{"formula": "strontium tetraborate (SrB4O7)", "sg": "Fmm2", "xc": "r2SCAN", "energy of formation [eV/atom]": -2.8, "expt.": "SrB4O7 (orthorhombic, Pmn21): formation enthalpy = -3332.6 kJ/mol (298 K)"}
{"formula": "ThTi2N4", "sg": "P21", "xc": "r2SCAN", "energy of formation [eV/atom]": -1.7}